Calculated properties

DFT-r2SCAN run on Fe5CoNi (R3m, No. 160) finished: net magnetic moment = 2.21 μB/atom
DFT-r2SCAN run on Rb3ErV2O8 (P-3m1, No. 164), +1.2% biaxial strain parallel to (11-20) (remark: not the ground state) finished: net magnetic moment = 0.21 μB/atom